Computed values

formula  symmetry  system  theory  density of states within about 0.2 eV of the Fermi energy [states/eV per atom]  spin polarisation of the electronic states near the Fermi level [%]  maximum local spin moment [μ_B]
Ni3Pt2  I4/mmm  fixed Pt2Ag3 cell  DFT-r2SCAN  1.262  -72.85  1.028